First-principles data

1. amorphous InGaZnO4 (cooled at 270 K/ps), Zn atom (bonded to 4 O; 3.93 Å from the defect) (the higher in coupling of 2 such) at an O vacancy holding one H (charge +1; as H on metal; the missing O was bonded to 1 In, 1 Ga and 2 Zn; nearest metals Zn at 1.6 Å, In at 2.2 Å, Zn at 2.6 Å, Ga at 3.1 Å and In at 3.4 Å): LAK on r2SCAN geometries (remark: such values missed their lab check; a learned potential made the glass; includes a lasting rearrangement of the glass) ⁶⁷Zn NQCC (C_Q) 33.8 MHz